Crystal; System; Method; Remark; Result
dissociation step *CCHCHCC → *CHCC + *CHC on the (110) facet of Mo; -; harmonic transition-state theory on optB88-vdW//rev-vdW-DF2; the same calculation in rev-vdW-DF2 missed its lab check on barriers; "log10 of the rate constant of the forward reaction in s⁻¹ at 200 °C 1.7; log10 of the rate constant of the forward reaction in s⁻¹ at 300 °C 3.7; log10 of the rate constant of the forward reaction in s⁻¹ at 400 °C 5.1; base-10 logarithm of the per-site reverse rate constant in s⁻¹ at 300 °C and unit coverages 0.8"
Al(CH3)2ClI* → Al(CH3)2Cl* + I* on the Al-terminated θ-CuAl2(001) surface; -; harmonic transition-state theory on RPBE//rev-vdW-DF2; the saddle has no imaginary mode on a rigid slab; "log10 of the rate constant of the forward reaction in s⁻¹ at 200 °C 8.5; log10 of the rate constant of the forward reaction in s⁻¹ at 300 °C 9.1; log10 of the rate constant of the forward reaction in s⁻¹ at 400 °C 9.4; base-10 logarithm of the per-site reverse rate constant in s⁻¹ at 300 °C and unit coverages 8.6"
reaction Al(dmap)I* → Al(dmap)* + I* on Al/Ni-terminated NiAl(110); dmap: 1-dimethylamino-2-propoxide; harmonic transition-state theory on optB88-vdW//rev-vdW-DF2; the same calculation in rev-vdW-DF2 missed its lab check on barriers; "log10 of the rate constant of the forward reaction in s⁻¹ at 200 °C 8.5; log10 of the rate constant of the forward reaction in s⁻¹ at 300 °C 9.2; log10 of the rate constant of the forward reaction in s⁻¹ at 400 °C 9.8; base-10 logarithm of the per-site reverse rate constant in s⁻¹ at 300 °C and unit coverages 12.0"
RuOF4_ads + Si(CH3)3_ads → RuOF3_ads + SiF(CH3)3_ads over Ru(0001); -; harmonic transition-state theory on optB88-vdW//rev-vdW-DF2; "the same calculation in rev-vdW-DF2 missed its lab check on barriers; no saddle, as the path falls straight to the products; further bonds break past the saddle"; "log10(k_f/s⁻¹) at 200 °C, per site at unit coverages 11.1; log10(k_f/s⁻¹) at 300 °C, per site at unit coverages 11.4; log10(k_f/s⁻¹) at 400 °C, per site at unit coverages 11.7; base-10 logarithm of the per-site reverse rate constant in s⁻¹ at 300 °C and unit coverages 1.7"
the reaction CH3CCHCCH2* → CH3CCHCCH* + H* on Ni/Si-terminated NiSi(111); -; harmonic transition-state theory on RPBE//rev-vdW-DF2; -; "log10 of the rate constant of the forward reaction in s⁻¹ at 200 °C 4.7; log10 of the rate constant of the forward reaction in s⁻¹ at 300 °C 6.3; log10 of the rate constant of the forward reaction in s⁻¹ at 400 °C 7.4; base-10 logarithm of the per-site reverse rate constant in s⁻¹ at 300 °C and unit coverages 4.5"
elementary step SiH3CH3* + * → SiH2CH3* + H* on CoSi2(111) with Si termination; -; harmonic transition-state theory on optB88-vdW//rev-vdW-DF2; the same calculation in rev-vdW-DF2 missed its lab check on barriers; "log10 of the rate constant of the forward reaction in s⁻¹ at 200 °C 6.9; log10 of the rate constant of the forward reaction in s⁻¹ at 300 °C 7.8; log10 of the rate constant of the forward reaction in s⁻¹ at 400 °C 8.3; base-10 logarithm of the per-site reverse rate constant in s⁻¹ at 300 °C and unit coverages 2.0; reactive sticking coefficient at 300 °C (log10) -4.2"
CH4* dissociation to CH3* and H* on the Mo/N termination of β-Mo2N(001); -; harmonic transition-state theory on r2SCAN+rVV10//rev-vdW-DF2; the same calculation in rev-vdW-DF2 missed its lab check on barriers; "log10 of the rate constant of the forward reaction in s⁻¹ at 200 °C 3.9; log10 of the rate constant of the forward reaction in s⁻¹ at 300 °C 5.2; log10 of the rate constant of the forward reaction in s⁻¹ at 400 °C 6.1; base-10 logarithm of the per-site reverse rate constant in s⁻¹ at 300 °C and unit coverages 5.2; reactive sticking coefficient at 300 °C (log10) -5.8"
ligand dissociation Al(N(CH3)2)2I(ad) → Al(N(CH3)2)I(ad) + N(CH3)2(ad) on Al3Ta(110) (Al-terminated); -; harmonic transition-state theory on rev-vdW-DF2; this method missed its lab check on barriers; "log10 of the rate constant of the forward reaction in s⁻¹ at 200 °C 3.3; log10 of the rate constant of the forward reaction in s⁻¹ at 300 °C 5.1; log10 of the rate constant of the forward reaction in s⁻¹ at 400 °C 6.3; base-10 logarithm of the per-site reverse rate constant in s⁻¹ at 300 °C and unit coverages 6.9; reactive sticking coefficient at 300 °C (log10) 0.0"
elementary step SiCl3OCH3* + * → SiCl2OCH3* + Cl* on TaSi2(10-12) with Si termination; -; harmonic transition-state theory on rev-vdW-DF2; this method missed its lab check on barriers; "log10 of the rate constant of the forward reaction in s⁻¹ at 200 °C 6.5; log10 of the rate constant of the forward reaction in s⁻¹ at 300 °C 7.6; log10 of the rate constant of the forward reaction in s⁻¹ at 400 °C 8.3; base-10 logarithm of the per-site reverse rate constant in s⁻¹ at 300 °C and unit coverages -3.4; reactive sticking coefficient at 300 °C (log10) -5.3"
the reaction MoOBr3* → MoBr3* + O* on Mo/Si-terminated tetragonal MoSi2(110); -; harmonic transition-state theory on r2SCAN+rVV10//rev-vdW-DF2; "the same calculation in rev-vdW-DF2 missed its lab check on barriers; no saddle, as the path falls straight to the products"; "log10 of the rate constant of the forward reaction in s⁻¹ at 200 °C 7.8; log10 of the rate constant of the forward reaction in s⁻¹ at 300 °C 8.6; log10 of the rate constant of the forward reaction in s⁻¹ at 400 °C 9.2; base-10 logarithm of the per-site reverse rate constant in s⁻¹ at 300 °C and unit coverages 10.7"
Al(CH3)3Cl_ads + Rh(PF3)2_ads → Rh(CH3)(PF3)2_ads + Al(CH3)2Cl_ads over Rh(111); -; harmonic transition-state theory on r2SCAN+rVV10//rev-vdW-DF2; "the same calculation in rev-vdW-DF2 missed its lab check on barriers; a pose with a barely broken bond is lower; a lower path, on which other bonds change too, may exist; only an estimate, as no saddle converged; the slab's lower magnetic state isn't used"; "log10(k_f/s⁻¹) at 200 °C, per site at unit coverages 10.4; log10(k_f/s⁻¹) at 300 °C, per site at unit coverages 10.5; log10(k_f/s⁻¹) at 400 °C, per site at unit coverages 10.7"
reaction SiHCl(a) → SiCl(a) + H(a) on δ-Ni2Si(100), Ni termination, b < a < c axis convention; -; harmonic transition-state theory on optB88-vdW//rev-vdW-DF2; the same calculation in rev-vdW-DF2 missed its lab check on barriers; "log10 of the rate constant of the forward reaction in s⁻¹ at 200 °C 10.7; log10 of the rate constant of the forward reaction in s⁻¹ at 300 °C 11.2; log10 of the rate constant of the forward reaction in s⁻¹ at 400 °C 11.5; base-10 logarithm of the per-site reverse rate constant in s⁻¹ at 300 °C and unit coverages 11.6"
the reaction Al(CH3CH(CH2)CH3)3I* → Al(CH3CH(CH2)CH3)2I* + CH3CH(CH2)CH3* on Al/Sc-terminated Al3Sc(111); -; harmonic transition-state theory on RPBE//rev-vdW-DF2; an adsorbate has partly split; "log10 of the rate constant of the forward reaction in s⁻¹ at 200 °C 5.0; log10 of the rate constant of the forward reaction in s⁻¹ at 300 °C 6.3; log10 of the rate constant of the forward reaction in s⁻¹ at 400 °C 7.2; base-10 logarithm of the per-site reverse rate constant in s⁻¹ at 300 °C and unit coverages 3.5"
surface reaction SiBrI(ads) → SiI(ads) + Br(ads) on C49-TiSi2(021) with Si termination (lattice parameters a < c < b); -; harmonic transition-state theory on RPBE//rev-vdW-DF2; the surface itself rearranges; "log10 of the rate constant of the forward reaction in s⁻¹ at 200 °C 10.3; log10 of the rate constant of the forward reaction in s⁻¹ at 300 °C 10.6; log10 of the rate constant of the forward reaction in s⁻¹ at 400 °C 10.9; base-10 logarithm of the per-site reverse rate constant in s⁻¹ at 300 °C and unit coverages 2.8"
bond-breaking step that turns adsorbed Al(CH2CHCH2)I into adsorbed Al(CH2CHCH2) plus iodine adatom on Al/Rh-terminated RhAl(110); -; harmonic transition-state theory on rev-vdW-DF2; "this method missed its lab check on barriers; DFT didn't follow the whole path"; "log10 of the rate constant of the forward reaction in s⁻¹ at 200 °C 11.8; log10 of the rate constant of the forward reaction in s⁻¹ at 300 °C 12.0; log10 of the rate constant of the forward reaction in s⁻¹ at 400 °C 12.1; base-10 logarithm of the per-site reverse rate constant in s⁻¹ at 300 °C and unit coverages 8.8"
the reaction Al(CH3CH(CH2)CH3)2(EtCp)* → Al(CH3CH(CH2)CH3)2* + (EtCp)* on Al-terminated RuAl(100); -; harmonic transition-state theory on rev-vdW-DF2; "this method missed its lab check on barriers; no saddle, and the path may rise further"; "log10 of the rate constant of the forward reaction in s⁻¹ at 200 °C 11.5; log10 of the rate constant of the forward reaction in s⁻¹ at 300 °C 11.6; log10 of the rate constant of the forward reaction in s⁻¹ at 400 °C 11.7; base-10 logarithm of the per-site reverse rate constant in s⁻¹ at 300 °C and unit coverages 11.3; reactive sticking coefficient at 300 °C (log10) 0.0"
AlH(N(CH3)3)* → AlH* + N(CH3)3* on the W(110) surface; -; harmonic transition-state theory on optB88-vdW//rev-vdW-DF2; the same calculation in rev-vdW-DF2 missed its lab check on barriers; "log10 of the rate constant of the forward reaction in s⁻¹ at 200 °C 2.1; log10 of the rate constant of the forward reaction in s⁻¹ at 300 °C 4.1; log10 of the rate constant of the forward reaction in s⁻¹ at 400 °C 5.4; base-10 logarithm of the per-site reverse rate constant in s⁻¹ at 300 °C and unit coverages 7.8"
elementary step CH2* + * → CH* + H* on Mo3Si(110) with Si termination; -; harmonic transition-state theory on RPBE//rev-vdW-DF2; -; "log10 of the rate constant of the forward reaction in s⁻¹ at 200 °C 8.1; log10 of the rate constant of the forward reaction in s⁻¹ at 300 °C 8.9; log10 of the rate constant of the forward reaction in s⁻¹ at 400 °C 9.6; base-10 logarithm of the per-site reverse rate constant in s⁻¹ at 300 °C and unit coverages 12.1"
surface step cyclo[C(CH2CH3)(SiCl2)CHCHCHCH]* → cyclo[C(CH2CH3)(SiCl)CHCHCHCH]* + Cl* on the Ru/Si-terminated CsCl-type RuSi(110) surface; -; harmonic transition-state theory on rev-vdW-DF2; this method missed its lab check on barriers; "log10 of the rate constant of the forward reaction in s⁻¹ at 200 °C 6.5; log10 of the rate constant of the forward reaction in s⁻¹ at 300 °C 7.6; log10 of the rate constant of the forward reaction in s⁻¹ at 400 °C 8.3; base-10 logarithm of the per-site reverse rate constant in s⁻¹ at 300 °C and unit coverages 9.5"
reaction of adsorbed TiCl4 with adsorbed AlCl3 to give adsorbed AlCl4 and adsorbed TiCl3 on Al-terminated γ-TiAl(110); -; harmonic transition-state theory on r2SCAN+rVV10//rev-vdW-DF2; "the same calculation in rev-vdW-DF2 missed its lab check on barriers; close to its periodic image, so may depend on the cell's size; the slab's lower magnetic state isn't used"; "log10(k_f/s⁻¹) at 200 °C, per site at unit coverages 1.9; log10(k_f/s⁻¹) at 300 °C, per site at unit coverages 3.8; log10(k_f/s⁻¹) at 400 °C, per site at unit coverages 5.1"
the reaction cyclo[CH2CH2CH2CHCHCH]* → chd* + H* on Ni(111); chd: 1,3-cyclohexadiene; harmonic transition-state theory on RPBE//rev-vdW-DF2; -; "log10 of the rate constant of the forward reaction in s⁻¹ at 200 °C 6.5; log10 of the rate constant of the forward reaction in s⁻¹ at 300 °C 7.7; log10 of the rate constant of the forward reaction in s⁻¹ at 400 °C 8.5; base-10 logarithm of the per-site reverse rate constant in s⁻¹ at 300 °C and unit coverages 7.7"
dissociation step *CCHCH(O)CHC → *CCHCHO + *CHC on the (111) facet of Ir; -; harmonic transition-state theory on r2SCAN+rVV10//rev-vdW-DF2; the same calculation in rev-vdW-DF2 missed its lab check on barriers; "log10 of the rate constant of the forward reaction in s⁻¹ at 200 °C 4.9; log10 of the rate constant of the forward reaction in s⁻¹ at 300 °C 6.5; log10 of the rate constant of the forward reaction in s⁻¹ at 400 °C 7.6; base-10 logarithm of the per-site reverse rate constant in s⁻¹ at 300 °C and unit coverages 4.6"
reaction Ti(CH3CH(CH3)O)N* → Ti(CH3CH(CH3)O)* + N* on N/Ti-terminated TiN(100); -; harmonic transition-state theory on optB88-vdW//rev-vdW-DF2; the same calculation in rev-vdW-DF2 missed its lab check on barriers; "log10 of the rate constant of the forward reaction in s⁻¹ at 200 °C -22.1; log10 of the rate constant of the forward reaction in s⁻¹ at 300 °C -15.8; log10 of the rate constant of the forward reaction in s⁻¹ at 400 °C -11.4; base-10 logarithm of the per-site reverse rate constant in s⁻¹ at 300 °C and unit coverages 10.5"
Rh(CH2CHCH2)(CO)* → Rh(CH2CHCH2)* + CO* on Si-terminated RhSi(011) (MnP-type, b < a < c); -; harmonic transition-state theory on optB88-vdW//rev-vdW-DF2; "the same calculation in rev-vdW-DF2 missed its lab check on barriers; only an estimate, as no saddle converged"; "log10 of the rate constant of the forward reaction in s⁻¹ at 200 °C -2.1; log10 of the rate constant of the forward reaction in s⁻¹ at 300 °C 0.4; log10 of the rate constant of the forward reaction in s⁻¹ at 400 °C 2.1; base-10 logarithm of the per-site reverse rate constant in s⁻¹ at 300 °C and unit coverages 4.4"
the reaction SiHN(C(CH3)(NCH3))(CH3)* → SiN(C(CH3)(NCH3))(CH3)* + H* on Si-terminated IrSi(011) (axes b < a < c); -; harmonic transition-state theory on rev-vdW-DF2; this method missed its lab check on barriers; "log10 of the rate constant of the forward reaction in s⁻¹ at 200 °C 7.1; log10 of the rate constant of the forward reaction in s⁻¹ at 300 °C 8.1; log10 of the rate constant of the forward reaction in s⁻¹ at 400 °C 8.9; base-10 logarithm of the per-site reverse rate constant in s⁻¹ at 300 °C and unit coverages 7.2"
the reaction Al(C2H5)Cl* → AlCl* + C2H5* on Al-terminated Al3Ti(110); -; harmonic transition-state theory on optB88-vdW//rev-vdW-DF2; the same calculation in rev-vdW-DF2 missed its lab check on barriers; "log10 of the rate constant of the forward reaction in s⁻¹ at 200 °C 8.0; log10 of the rate constant of the forward reaction in s⁻¹ at 300 °C 8.8; log10 of the rate constant of the forward reaction in s⁻¹ at 400 °C 9.3; base-10 logarithm of the per-site reverse rate constant in s⁻¹ at 300 °C and unit coverages 12.2"
dissociation of adsorbed SiICH2CHCH2 into adsorbed SiCH2CHCH2 and an adsorbed I atom on Si-terminated PtSi(011) (axes b < a < c); -; harmonic transition-state theory on optB88-vdW//rev-vdW-DF2; the same calculation in rev-vdW-DF2 missed its lab check on barriers; "log10 of the rate constant of the forward reaction in s⁻¹ at 200 °C 7.9; log10 of the rate constant of the forward reaction in s⁻¹ at 300 °C 8.8; log10 of the rate constant of the forward reaction in s⁻¹ at 400 °C 9.3; base-10 logarithm of the per-site reverse rate constant in s⁻¹ at 300 °C and unit coverages 7.3"
reaction Al(EtCp)I* → AlI* + (EtCp)* on Al/Ir-terminated IrAl(110); -; harmonic transition-state theory on rev-vdW-DF2; this method missed its lab check on barriers; "log10 of the rate constant of the forward reaction in s⁻¹ at 200 °C 10.4; log10 of the rate constant of the forward reaction in s⁻¹ at 300 °C 10.9; log10 of the rate constant of the forward reaction in s⁻¹ at 400 °C 11.3; base-10 logarithm of the per-site reverse rate constant in s⁻¹ at 300 °C and unit coverages 10.9"
bond-breaking step that turns adsorbed CH3N(CH2)CHCHNCH3 into adsorbed CH3N(CH)CHCHNCH3 plus hydrogen adatom on Co/Si-terminated CoSi(100); -; harmonic transition-state theory on RPBE//rev-vdW-DF2; -; "log10 of the rate constant of the forward reaction in s⁻¹ at 200 °C 10.3; log10 of the rate constant of the forward reaction in s⁻¹ at 300 °C 11.0; log10 of the rate constant of the forward reaction in s⁻¹ at 400 °C 11.4; base-10 logarithm of the per-site reverse rate constant in s⁻¹ at 300 °C and unit coverages 8.7"
reaction Ti(Cp)* → Ti* + (Cp)* on Si-terminated TiSi(210) (axes b < c < a); -; harmonic transition-state theory on RPBE//rev-vdW-DF2; DFT didn't follow the whole path; "log10 of the rate constant of the forward reaction in s⁻¹ at 200 °C -8.5; log10 of the rate constant of the forward reaction in s⁻¹ at 300 °C -4.7; log10 of the rate constant of the forward reaction in s⁻¹ at 400 °C -2.1; base-10 logarithm of the per-site reverse rate constant in s⁻¹ at 300 °C and unit coverages 10.2"